Simulation summary

Crystal	Space group	Method	Remark	Result
Ga5MgO8	F-43m, cubic	MACE-MPA-0 (machine-learned potential)	-	volume 10.9 Å³ per atom
As3Hf2Pb	P-4m2, tetragonal	MACE-MPA-0 (machine-learned potential)	-	highest zone-centre vibration of the computed cell 222.9 cm⁻¹
LuCuGa	P63/mmc	GGA-PBEsol	-	elastic Debye temperature 315.2 K
BaO8P2Ti	P-3m1, trigonal	r2SCAN+D3(BJ)	-	lowest optical phonon at the zone centre (negative if imaginary) -100.2 cm⁻¹; mean electronic relative permittivity 3.415; long-wavelength refractive index (mean over directions) 1.848; birefringence (extraordinary less ordinary index) -0.061
Al7Ba2Ga	P-4m2, tetragonal	DFT-LDA	doubtful	density of states within about 0.2 eV of the Fermi level 0.230 states/eV per atom
AuGaPPd4	P4/mmm, tetragonal	PET-OMat-S (machine-learned potential)	-	energy of formation -0.48 eV per atom
B8Mn3W	Fmmm, orthorhombic	optB88-vdW	-	net moment 0.60 μB per atom
Al6Ga2Mn	P-62m, hexagonal	HSE12	-	calculated band gap 0.00 eV